Computed values

DFT (PBEsol) gives a (010) slab of Mn2Fe3Al3 (Immm, orthorhombic) (5.9 Å film) (remark: doubtful) a density of states within about 0.2 eV of the Fermi level of 1.065 states/eV per atom, a spin polarisation near the Fermi level of -29.40 % and a largest spin moment on one atom of 1.917 μB.

AM05 predicts that indium substituting for lead (In_Pb) (site 1 of 3) in Pb5SnTe6 (P-3m1, trigonal) (1 in 15) (remark: doubtful: it includes the strain energy of another functional's geometry) has a substitution energy of 0.44 eV.

SevenNet-l3i5 (machine-learned potential) predicts that Nb2CoNi3 (P63/mmc) has a lowest optical phonon at the zone centre (negative if imaginary) of 75.13 cm⁻¹.

DFT (PBEsol) gives a film, in (100) orientation, of PdNiP (about 14 Å thick (on the ordered crystal's own axes), with Pt for the outermost Ni) a work function of 5.27 eV.

HSE06 hybrid DFT predicts that a (110) slab of Sr2PdAg (Fm-3m, cubic) (10.6 Å film) has a work function of 2.40 eV.

GAM gives a (11-20) slab of Y3N2 (R-3m, rhombohedral) (6.9 Å film) a density of states within about 0.2 eV of the Fermi level of 0.711 states/eV per atom.

When MoSe2 (P63/mmc) is measured, the band gap is 1.1 eV (2H, indirect, bulk). MS0 gives 2H-MoSe2 (P6_3/mmc, hexagonal) a calculated widest gap near the Fermi level of 1.057 eV and a calculated gap between filled and empty levels of 1.057 eV.

DFT (PBEsol) gives zirconium substituting for titanium (Zr_Ti) in TiCoAs (Pnma, orthorhombic) (1 in 8) a substitution energy of -0.08 eV.

DFT (PBEsol) gives tungsten substituting for magnesium (W_Mg) in akimotoite (MgSiO3) (R-3, rhombohedral) (1 in 14) (remark: doubtful: two programs disagree under PBEsol) a largest spin moment on one atom of 1.036 μB.

AM05 gives the neutral chlorine vacancy (V_Cl) in CsCaSbCl6 (P312, trigonal) (27-atom cell) a net spin moment of the cell of 1 μB and a largest spin moment on one atom of 0.737 μB.

HSE06 hybrid DFT gives Pt substituting for Pd (site 1 of 2) in TiAl3-type Pd3In (I4/mmm) (1 in 24) a density of states within about 0.4 eV of the Fermi level of 0.295 states/eV per atom.

WC predicts that PtAu (P4/nmm, tetragonal) (remark: doubtful: it includes the strain energy of another functional's geometry) has a formation energy of 0.04 eV/atom.